Calculated properties

Hg2NiCo (#123) / TM (remark: not the ground state) / net magnetic moment: 0.39 μB per atom
Cu2Co (#189), keeping the CoAl2 lattice / PBEsol / net magnetic moment: 0.55 μB per atom